First-principles data

SnPbCO in P3m1 by rev-vdW-DF2 -> lowest optical phonon at the zone centre (negative if imaginary) 43.28 cm⁻¹
AlGa$_2$In$_3$P$_6$ in Cm by GFN1-xTB (tight binding) -> lowest optical phonon at the zone centre (negative if imaginary) 50.90 cm⁻¹
Al$_9$Co$_2$K in P6/mmm by DFT (LDA) -> lowest optical phonon at the zone centre (negative if imaginary) 82.00 cm⁻¹
MoSSe in P6$_3$mc, under biaxial strain of +2.4% in the (0001) plane, other dimensions fixed by rev-vdW-DF2 -> lowest optical phonon at the zone centre (negative if imaginary) 24.70 cm⁻¹
PbGe$_2$SiO$_8$ in P2 by DFT-PBE -> lowest optical phonon at the zone centre (negative if imaginary) 118.2 cm⁻¹
tausonite (strontium titanate), (001) biaxial strain, ε = +1.6% by DFT-PBE -> lowest optical phonon at the zone centre (negative if imaginary) -207.9 cm⁻¹, mean electronic relative permittivity 6.386; vs expt.: unstrained SrTiO3 (Pm-3m): electronic permittivity = 6.1 (refractive index squared)
Fe2CoAu in P4/mmm by EAM (force field) -> lowest optical phonon at the zone centre (negative if imaginary) 129.5 cm⁻¹
MoWS$_3$Te in P2$_1$/m by r²SCAN+rVV10 -> lowest optical phonon at the zone centre (negative if imaginary) 21.96 cm⁻¹
Mg$_2$RbAsSe in I$\bar{4}$m2, (001) biaxial strain, ε = -1.5% by PBE+D3(BJ) -> lowest optical phonon at the zone centre (negative if imaginary) 27.90 cm⁻¹
PbSi$_5$C$_3$Ge$_3$ in P3m1 by GFN1-xTB (tight binding) -> lowest optical phonon at the zone centre (negative if imaginary) 37.14 cm⁻¹
Nb3CN2 in Immm by PET-OMat-S (machine-learned potential) -> lowest optical phonon at the zone centre (negative if imaginary) 127.8 cm⁻¹
ordered CdS$_{0.5}$Se$_{0.5}$ in P3m1, uniaxial [0001] strain of -1.5% by DFT-PBE -> lowest optical phonon at the zone centre (negative if imaginary) 34.63 cm⁻¹
Al$_6$W$_2$Nb in C222 by PET-MAD-S 1.6 (machine-learned potential) -> lowest optical phonon at the zone centre (negative if imaginary) -98.21 cm⁻¹
SnTiPb$_2$O$_6$ in P4/mmm by MACE-MPA-0 (machine-learned potential) -> lowest optical phonon at the zone centre (negative if imaginary) -166.2 cm⁻¹
NbRh3 in Pm-3m by DFT-PBE -> lowest optical phonon at the zone centre (negative if imaginary) 143.8 cm⁻¹
In$_5$Ag$_3$ in Amm2 by PET-OMat-S (machine-learned potential) -> lowest optical phonon at the zone centre (negative if imaginary) 23.07 cm⁻¹
ZrWC2 in P-6m2, +2% biaxial strain in the (0001) plane, other dimensions held by DFT-PBEsol -> lowest optical phonon at the zone centre (negative if imaginary) 127.6 cm⁻¹
K2NiF4-type dicalcium silicate by DFT-PBEsol -> lowest optical phonon at the zone centre (negative if imaginary) 194.8 cm⁻¹, mean electronic relative permittivity 3.788, long-wavelength refractive index (mean over directions) 1.946, birefringence (extraordinary less ordinary index) 0.009; vs expt.: Ca2SiO4 (larnite): refractive index = 1.715 (at 589 nm, single tabulated value); Ca2SiO4 (β, P21/c): size of the birefringence = 0.016
B$_2$Al$_3$P$_2$As$_3$ in Imm2 by PET-MAD-S 1.6 (machine-learned potential) -> lowest optical phonon at the zone centre (negative if imaginary) 82.27 cm⁻¹
CoCl2 in P-3m1 by rVV10 -> lowest optical phonon at the zone centre (negative if imaginary) 154.5 cm⁻¹
cubic calcium fluoride by PET-OMAD-S (machine-learned potential) -> lowest optical phonon at the zone centre (negative if imaginary) 250.2 cm⁻¹
CsTlSnF6 in P3m1 by DFT-PBEsol -> lowest optical phonon at the zone centre (negative if imaginary) 25.45 cm⁻¹
cesium iodide (CsI) in Fm$\bar{3}$m, under biaxial strain of +3% in the (001) plane, other dimensions fixed by PBE+D3(BJ) -> lowest optical phonon at the zone centre (negative if imaginary) 50.30 cm⁻¹
Hf$_3$PbCa$_2$O$_9$ in P4/mmm by MACE-MPA-0 (machine-learned potential) -> lowest optical phonon at the zone centre (negative if imaginary) -145.0 cm⁻¹